Calculated properties

crystal, functional, remark, result
CdZnTe2(001) [P-4m2] [zincblende (100)] on a BaSnO3(100) [Pm-3m] substrate, r2SCAN+rVV10, -, work of separation 0.963 J m-2; closest atomic contact across the interface 2.01 Å; interfacial dipole shift 0.884 eV
"In0.1875Al0.8125As/GaAs heterojunction, coherently strained to (001)-oriented GaAs", HSE06 + SOC, -, CBM of GaAs relative to In0.1875Al0.8125As -0.142 eV; VBM of In0.1875Al0.8125As relative to GaAs -0.402 eV; calculated E_g(In0.1875Al0.8125As) 1.85 eV; calculated E_g(GaAs) 1.30 eV
PdSi(011) [Pnma] on an Al(100) [Fm-3m] substrate, r2SCAN+rVV10, -, work of separation 2.16 J m-2; closest atomic contact across the interface 2.40 Å; contact potential difference Φ(PdSi) − Φ(Al) 0.504 eV
MoTe2/WSi2N4 van der Waals heterostructure, r2SCAN+rVV10 with HSE06 band edges, this method failed a lab check: barrier for holes, VBM of WSi2N4 relative to MoTe2 -0.666 eV
"PrMg2(110) [Fd-3m] on a Cu(111) [Fm-3m] substrate, fit 2", r2SCAN+rVV10, -, work of separation 2.42 J m-2; closest atomic contact across the interface 2.58 Å; contact potential difference Φ(PrMg2) − Φ(Cu) -1.75 eV
ML PtSe2 in contact with WSi2(110), r2SCAN+rVV10 with HSE06 band edges, "this method failed a lab check: a barrier's change between two contacts, against spectra", n-SBH 0.883 eV; p-SBH 0.858 eV
In0.5Ga0.5As/In0.5Al0.4375Ga0.0625As on GaAs0.375Sb0.625(001), HSE06 + SOC, -, CBM of In0.5Al0.4375Ga0.0625As relative to In0.5Ga0.5As 0.416 eV; VBM of In0.5Ga0.5As relative to In0.5Al0.4375Ga0.0625As 0.242 eV; calculated E_g(In0.5Ga0.5As) 0.551 eV; calculated E_g(In0.5Al0.4375Ga0.0625As) 1.21 eV
CuTe(001) [Pmmn] on a Ga2AsP(100) [P-4m2] [zincblende (110)] substrate, r2SCAN+rVV10, -, closest atomic contact across the interface 3.40 Å; interfacial dipole shift -0.459 eV